DFT results

InNi$_{2}$Mg (space group P4/mmm, No. 123) by PET-OMat-S (machine-learned potential) (remark: without LO-TO splitting) → maximum zone-center phonon frequency (no LO-TO splitting) 290 cm⁻¹
ordered Si$_{0.5}$Ge$_{0.5}$ (space group Pmma, No. 51) by DFT (LDA) → V/N 20.9 Å³ per atom
InAl$_{3}$PAsSb$_{2}$ (space group Amm2, No. 38) by DFT-PBEsol → electron effective mass 0.12 m0
Hf2CO (space group P4/nmm) by DFT (LDA) → heat of formation -1.92 eV per atom
ordered Cd$_{0.4}$Zn$_{0.6}$O (space group R3m, No. 160) by DFT (r2SCAN) → heat of formation -1.39 eV per atom
ScSr$_{2}$O$_{4}$ (space group I4/mmm, No. 139) by HSE12s → elastic stiffness coefficient c$_{44}$ 41.84 GPa, Poisson's ratio (Voigt–Reuss–Hill average) 0.294, speed of sound (longitudinal, polycrystalline) 6.446 km s⁻¹, shear sound speed (polycrystalline) 3.479 km s⁻¹, Debye characteristic temperature from elastic data 470.2 K
cadmium metaborate (CdB$_{2}$O$_{4}$) (space group Cccm, No. 66) by hybrid DFT (HSE06) → calculated energy gap 4.83 eV
ZrGe$_{2}$O$_{6}$ (space group P$\bar{3}$1m, No. 162), sheared by +4.5% between the [11$\bar{2}$0] and [0001] axes by DFT-PBEsol (remark: without LO-TO splitting) → maximum zone-center phonon frequency (no LO-TO splitting) 759 cm⁻¹
Zn$_{3}$Pt$_{2}$La (space group P6/mmm, No. 191) by DFT-PBEsol → lowest zone-center optical phonon frequency (negative if imaginary) 88.80 cm⁻¹, ρ$_{ph}$(300 K) in the ab plane 23.30 μΩ·cm, ρ$_{c}$ (phonon-limited, 300 K) 6.234 μΩ·cm, electron-phonon coupling strength λ 0.400, conduction-electron mean free path at room temperature 9.247 nm
BeCu4S4Te (space group R3m) by DFT-PBEsol → lowest zone-center optical phonon frequency (negative if imaginary) 40.06 cm⁻¹
MgBe2Sb2 (space group P-3m1) by PBEsol+D3(BJ) → calculated energy gap 0.00 eV
AuSrP (space group P$\bar{6}$m2, No. 187) by WC → near-Fermi-level density of states (DOS, window half-width ≈ 0.2 eV) 0.197 states/eV per atom